{"formula": "ordered Sn₀.₂₅Ge₀.₇₅", "sg": "R3m, No. 160", "case": "(11-20)-oriented surface, 4.2 Å thick hydrogen-passivated film", "xc": "PBE+D3", "valence band maximum below the vacuum level [eV]": 5.0}
{"formula": "ordered In₀.₂₅Ga₀.₇₅Se", "sg": "Cm, No. 8", "case": "two-dimensional crystal, number of layers: 1", "xc": "HSE06@PBE", "remark": "doubtful", "valence band maximum below the vacuum level [eV]": 6.3}